4H-ZnS (space group P63mc); GW (G0W0@r2SCAN); theoretical bandgap energy 3.57 eV [lab value: band gap = 3.85 eV (4H)]
K₂SrBe₂F₈ (space group R-3m); optPBE-vdW (remark: doubtful: it includes the strain energy of another functional's geometry); ΔEf -3.54 eV atom⁻¹
ordered Hg₀.₇₅Zn₀.₂₅Te (space group Amm2); SCAN+rVV10 (remark: doubtful: it includes the strain energy of another functional's geometry); energy relative to the I-42m ordering 6.956 meV atom⁻¹
Hf₂VS₆ (space group R-3), at 2 GPa; LDA (VWN); net spin moment 0.11 μB/atom
Ge₃Sc₂Se₂Te₄ (space group R3m); r2SCAN+rVV10; theoretical bandgap energy 0.00 eV
Zr₃CN₂ (space group P-3m1); PET-OMat-S (machine-learned potential); mean atomic volume 12.5 Å³/atom
SrCdS₂O₈ (space group R-3), on the lattice of SrMgS2O8; PBEsol; C33 100.5 GPa; C44 48.23 GPa; Poisson's ratio (Hill) 0.317; polycrystalline longitudinal sound velocity 5.463 km/s; polycrystalline shear wave velocity 2.826 km/s; Debye temperature from elastic constants 415.2 K
RaSrSTe (space group P2/m), Pm order with 67% unlike pairs; HSE06; energy relative to the R3m ordering 37.22 meV atom⁻¹